Calculated properties

HSE03 predicts that Pt2BaSb2 [C2/m, no. 12] has a density of states within about 0.2 eV of the Fermi level of 0.490 states/eV per atom.

DFT (r2SCAN) gives Co2Pt7 [Fmmm] a volume of 14.5 Å³ per atom.

r2SCAN-L predicts that the (001) facet of InTa4 [I4/m, no. 87] (6.9 Å thick film) has a work function of 3.66 eV.

r2SCAN+D3(BJ)-ATM predicts that a neutral Hf vacancy in La2HfZrO7 [Imma] (44-atom cell, from the pure elements) (remark: doubtful: it includes the strain energy of another functional's geometry) has a defect formation energy of 18.26 eV.

hybrid DFT (HSE06) predicts that neutral Zr on the Sn site (ZrSn) in a sheet of Sn2ZrSe6 (periodic cell with 36 atoms) has a height between the outermost atoms of 3.149 Å, a mean outward shift of the defect site's first shell of neighbours of -0.004 Å and a largest shift of a host atom of 0.071 Å.

WC gives a Nb dopant on a Zr site (NbZr) (13-fold site) in Zn2AgZr3 [P4/mmm, no. 123] (site fraction 1/12) (remark: doubtful: it includes the strain energy of another functional's geometry) a substitution energy of 0.53 eV.

BLYP predicts that a neutral O vacancy (next to 2 Mo) in Ba2MoO4 [I4/mmm] (35-atom cell) has a density of states within about 0.4 eV of the Fermi level of 0.490 states/eV per atom.

DFT (LDA) gives La3Si2C2 [I4/mmm, no. 139] a calculated band gap of 0.00 eV.

DFT (PBEsol) gives Nb7HfC6Si2 [P3m1, no. 156] an elastic constant C33 of 366.7 GPa, an elastic constant C44 of 196.1 GPa and a Poisson's ratio (Hill average) of 0.254.

hybrid DFT (HSE06) gives the (11-20) facet of GaIn3PSb3 [R3m, no. 160] (11.1 Å thick film) an electron affinity of 3.83 eV.

HSEsol gives Mg substituting for In in Pd3Cu2In [C2/m] (1 in 6) a density of states within about 0.4 eV of the Fermi level of 0.208 states/eV per atom.

DFT (r2SCAN) predicts that a neutral Ag vacancy (VAg) (site 1 of 2) in AgS2 [P2/c, no. 13] (24-atom supercell, Ag-rich conditions) has a defect formation energy of 1.56 eV.

HSE12s gives Ga4Au2Sc3 [C2/m, no. 12] a density of states within about 0.2 eV of the Fermi level of 0.358 states/eV per atom.

hybrid DFT (HSE06) predicts that a neutral O vacancy (VO) (next to 1 Te) in SrTeO4 [C2/c, no. 15] (periodic cell with 24 atoms) (remark: doubtful: two programs disagree under PBEsol) has a calculated widest gap near the Fermi level of 3.634 eV.

DFT (r2SCAN) gives the (100) facet of VTi2Ge2 [P4/mbm, no. 127] (9.8 Å thick film) a density of states within about 0.2 eV of the Fermi level of 0.581 states/eV per atom, a spin polarisation near the Fermi level of -31.85 % and a largest spin moment on one atom of 2.197 μB.

SG4 predicts that a Ca dopant on a La site (CaLa) in Al6CuLa2Si4 [R-3m, no. 166] (site fraction 1/8) has a density of states within about 0.4 eV of the Fermi level of 0.287 states/eV per atom.

optB88-vdW gives the (001) surface of La3IrPt [C2/m] (9.4 Å film) a density of states within about 0.2 eV of the Fermi level of 0.788 states/eV per atom.

r2SCAN+rVV10 predicts that the (100) surface of VCoGe [Pnma] (8.9 Å film) has a work function of 4.00 eV.

WC predicts that a Sn dopant on a Te site (SnTe) in cubic CdTe (site fraction 1/16) (remark: doubtful) has a net spin moment of the cell of 0.203 μB and a largest spin moment on one atom of 0.070 μB.

DFT (PBEsol) predicts that the (001) surface of CoCu2 [I4/mmm] (22.0 Å film) has a surface energy of 1.81 J/m².

SevenNet-l3i5 (machine-learned potential) predicts that Cd2Be3MgSe6 [P1, no. 1] has a transverse speed of sound in a polycrystal of 2.194 km/s and an elastic Debye temperature of 258.6 K.

mTASK gives HgCdS2 [P4/mmm, no. 123] a reflectance at 589 nm of 23.20 %, a refractive index at 589 nm of 2.842, an extinction coefficient at 589 nm of 0.199, a refractive index at 193 nm of 1.382 and an extinction coefficient at 193 nm of 2.022.

PET-OMat-S (machine-learned potential) predicts that Ta3Ti3Ge4 [Amm2, no. 38] has a volume of 16.4 Å³ per atom.

AM05 predicts that a (110) film of CoGaGe (about 10 Å thick (on the ordered crystal's own axes), with Fe for the outermost Co) has a calculated band gap of 0.00 eV.